Calculated properties

K₃BAs₂ (C2/c, no. 15); HSE06 + SOC; thermopower S (undoped, T = 900 K) -577 uV/K
Sr₆P₃N (R3̄, no. 148); r2SCAN + SOC (remark: The undoped crystal's own electrons and holes change the coefficient by 10 μV/K or more up to 10¹⁸ per cm³ at 900 K, and the second set's often at heavier doping and lower temperature too. Those values hang on the gap, and on giving electrons and holes the same relaxation time. r2SCAN usually makes a gap too narrow; The holes are so heavy that they may hop rather than move in bands, which the calculation assumes); thermopower S (undoped, T = 600 K) -934 uV/K
Y4C7 (P21/c); r2SCAN + SOC (remark: The undoped crystal's own electrons and holes change the coefficient by 10 μV/K or more up to 10¹⁹ per cm³ at 900 K, and the second set's often at heavier doping and lower temperature too. Those values hang on the gap, and on giving electrons and holes the same relaxation time. r2SCAN usually makes a gap too narrow. HSE06 gives these bands a gap of 1.19 eV); thermopower S (undoped, T = 600 K) 8 uV/K
matlockite-type BiOI; HSE06 + SOC; intrinsic Seebeck coefficient along the a axis at 900 K -577 uV/K; undoped c-axis Seebeck coefficient at 900 K 592 uV/K
Sn2O(CN2) (Pccn); HSE06 + SOC; thermopower S (undoped, T = 900 K) -105 uV/K
ordered Ba₀.₅Sr₀.₅BiO₃ (P2₁, no. 4); r2SCAN + SOC (remark: The undoped crystal's own electrons and holes change the coefficient by 10 μV/K or more up to 10¹⁸ per cm³ at 600 K and up to 10¹⁹ at 900 K, and the second set's often at heavier doping and lower temperature too. Those values, of which some even have their sign reversed, hang on the gap, and on giving electrons and holes the same relaxation time. r2SCAN usually makes a gap too narrow. HSE06 gives these bands a gap of 1.01 eV); thermoelectric power of the undoped crystal along its lowest-resistivity direction at 300 K -406 uV/K; zero-doping Seebeck coefficient at 300 K in the second most conductive principal direction -30 uV/K; zero-doping Seebeck coefficient at 600 K in the second most conductive principal direction -17 uV/K
K₂P₃ (Fmmm, no. 69); HSE06 + SOC; thermopower S (undoped, T = 600 K) 71 uV/K; thermopower S (undoped, T = 900 K) 173 uV/K
Ga₇Se₁₀ (R32, no. 155); r2SCAN + SOC (remark: The holes are so heavy that they may hop rather than move in bands, which the calculation assumes); intrinsic Seebeck coefficient along the a axis at 900 K -941 uV/K; undoped c-axis Seebeck coefficient at 900 K -654 uV/K
Sr2Zn2O2TeS (P3m1); HSE06 + SOC; thermopower S (undoped, T = 600 K) -95 uV/K
BaBi2Se4 (Cmcm); r2SCAN + SOC (remark: The undoped crystal's own electrons and holes change the coefficient by 10 μV/K or more up to 10¹⁹ per cm³ at 600 K and up to 10²⁰ at 900 K, and the second set's often at heavier doping and lower temperature too. Those values, of which some even have their sign reversed, hang on the gap, and on giving electrons and holes the same relaxation time. r2SCAN usually makes a gap too narrow. HSE06 gives these bands a gap of 0.38 eV); undoped c-axis Seebeck coefficient at 300 K -90 uV/K; undoped c-axis Seebeck coefficient at 600 K -15 uV/K; undoped c-axis Seebeck coefficient at 900 K 7 uV/K
LiBaAs (P6̄m2, no. 187); HSE06 + SOC; thermopower S (undoped, T = 600 K) -208 uV/K
C6H2KN3O7 (P21/m); r2SCAN + SOC; thermopower S (undoped, T = 900 K) 466 uV/K
ZrP₂ (Pnma, no. 62); HSE06 + SOC; undoped c-axis Seebeck coefficient at 300 K -9 uV/K; undoped c-axis Seebeck coefficient at 600 K -15 uV/K; undoped c-axis Seebeck coefficient at 900 K -18 uV/K
Ag4CdGe2S7 (Cc); HSE06 + SOC; thermoelectric power of the undoped crystal along its lowest-resistivity direction at 900 K -962 uV/K; zero-doping Seebeck coefficient at 900 K in the second most conductive principal direction -915 uV/K; thermopower S at 900 K (undoped, direction of third-highest electrical conductivity) -888 uV/K
MnP₄ (Cc, no. 9); HSE06 + SOC; thermoelectric power of the undoped crystal along its lowest-resistivity direction at 900 K -78 uV/K